DFT results

| crystal | method | remark | total (electronic + ionic) dielectric constant of the film's bulk phase along the interface normal | optical dielectric constant of the film's bulk crystal along the film normal |
|---|---|---|---|---|
| BaF2(111) [Fm-3m] on an Al(111) [Fm-3m] substrate | r2SCAN+rVV10 | this method missed its lab check | 7.33 | 2.30 |
| AlGaN2(110) [Pmc21] on a Fe(110) [Im-3m] substrate | r2SCAN+rVV10 | this method missed its lab check | 8.62 | 4.74 |
| MgF2(100) [P42/mnm] on a RuO2(100) [P42/mnm] substrate | r2SCAN+rVV10 | this method missed its lab check | 5.29 | 1.96 |
| F-43m BN(110) on Fm-3m CoSi2(110) | r2SCAN+rVV10 | this method missed its lab check | 6.94 | 4.47 |